{"formula": "InGa₄AlAs₃N₃", "sg": "P1", "xc": "PET-MAD-S 1.6 (machine-learned potential)", "longitudinal acoustic velocity (polycrystalline average) [km/s]": 5.642, "transverse elastic wave velocity in the polycrystal [km/s]": 3.148, "θD from the mean sound velocity [K]": 407.5}
{"formula": "Al₂Ga₄N₂P₃As", "sg": "P1", "xc": "PET-OMat-S+D3(BJ) (machine-learned potential)", "longitudinal acoustic velocity (polycrystalline average) [km/s]": 6.320, "transverse elastic wave velocity in the polycrystal [km/s]": 3.577, "θD from the mean sound velocity [K]": 459.3}
{"formula": "Mg₆NiO₈", "sg": "Fm3̄m", "xc": "DFT-PBEsol", "longitudinal acoustic velocity (polycrystalline average) [km/s]": 8.733, "transverse elastic wave velocity in the polycrystal [km/s]": 5.314, "θD from the mean sound velocity [K]": 820.1}
{"formula": "Mg₂CrFeAl₂O₈", "sg": "Imm2", "xc": "DFT-r2SCAN", "remark": "not the ground state", "longitudinal acoustic velocity (polycrystalline average) [km/s]": 8.551, "transverse elastic wave velocity in the polycrystal [km/s]": 4.394, "θD from the mean sound velocity [K]": 682.5}
{"formula": "CuCdBi", "sg": "F4̄3m", "xc": "MACE-MPA-0 (machine-learned potential)", "longitudinal acoustic velocity (polycrystalline average) [km/s]": 2.921, "transverse elastic wave velocity in the polycrystal [km/s]": 1.381, "θD from the mean sound velocity [K]": 161.9}
{"formula": "Pt₂Ni₅", "sg": "C2/m", "xc": "DFT-PBEsol", "longitudinal acoustic velocity (polycrystalline average) [km/s]": 5.223, "transverse elastic wave velocity in the polycrystal [km/s]": 2.678, "θD from the mean sound velocity [K]": 391.7}
{"formula": "MgS", "sg": "F-43m", "xc": "DFT-r2SCAN", "longitudinal acoustic velocity (polycrystalline average) [km/s]": 6.539, "transverse elastic wave velocity in the polycrystal [km/s]": 3.207, "θD from the mean sound velocity [K]": 378.8}
{"formula": "Sc₄Ni₄Ga₃Si", "sg": "P2/m", "xc": "DFT-PBEsol", "longitudinal acoustic velocity (polycrystalline average) [km/s]": 6.086, "transverse elastic wave velocity in the polycrystal [km/s]": 3.416, "θD from the mean sound velocity [K]": 464.1}
{"formula": "Hf₃ZrTi₂Ag₆", "sg": "Cmm2", "xc": "DFT-PBEsol", "longitudinal acoustic velocity (polycrystalline average) [km/s]": 4.444, "transverse elastic wave velocity in the polycrystal [km/s]": 2.343, "θD from the mean sound velocity [K]": 296.8}
{"formula": "ZrRhAs", "sg": "F4̄3m", "xc": "DFT-PBEsol", "longitudinal acoustic velocity (polycrystalline average) [km/s]": 5.527, "transverse elastic wave velocity in the polycrystal [km/s]": 2.796, "θD from the mean sound velocity [K]": 354.0}
{"formula": "CrMnRuSb", "sg": "F4̄3m", "xc": "PET-OMat-S (machine-learned potential)", "longitudinal acoustic velocity (polycrystalline average) [km/s]": 4.752, "transverse elastic wave velocity in the polycrystal [km/s]": 2.586, "θD from the mean sound velocity [K]": 349.8}
{"formula": "FeIr₅", "sg": "Cm", "xc": "DFT-PBEsol", "longitudinal acoustic velocity (polycrystalline average) [km/s]": 5.165, "transverse elastic wave velocity in the polycrystal [km/s]": 2.780, "θD from the mean sound velocity [K]": 386.5}
{"formula": "In₆AsP₅", "sg": "P31m", "xc": "PET-OMat-S+D3(BJ) (machine-learned potential)", "longitudinal acoustic velocity (polycrystalline average) [km/s]": 4.553, "transverse elastic wave velocity in the polycrystal [km/s]": 2.467, "θD from the mean sound velocity [K]": 276.5}
{"formula": "TiNbMo₂", "sg": "Fm3̄m", "xc": "PET-MAD-S 1.6 (machine-learned potential)", "longitudinal acoustic velocity (polycrystalline average) [km/s]": 4.899, "transverse elastic wave velocity in the polycrystal [km/s]": 2.165, "θD from the mean sound velocity [K]": 285.7}
{"formula": "Cs₃Rb₂CuBiSb", "sg": "R3m", "xc": "DFT-PBEsol", "longitudinal acoustic velocity (polycrystalline average) [km/s]": 2.174, "transverse elastic wave velocity in the polycrystal [km/s]": 1.157, "θD from the mean sound velocity [K]": 111.2}
{"formula": "HfZn3Al2Ga", "sg": "C2/m", "xc": "DFT-HSE06", "longitudinal acoustic velocity (polycrystalline average) [km/s]": 4.898, "transverse elastic wave velocity in the polycrystal [km/s]": 2.901, "θD from the mean sound velocity [K]": 363.3}